| compound | symmetry | method | result |
|---|---|---|---|
| tetragonal Sc₂Fe₆N | P4/mmm, #123 | r²SCAN-L | net spin moment 1.2 μ_B/atom |
| HfZrNi2Ge4 | P4mm | PBEsol+DMFT | largest screened d-shell local moment in the paramagnetic phase 0.094 μ_B; maximum equal-time d-shell moment 0.994 μ_B; quasiparticle mass enhancement 1.174 |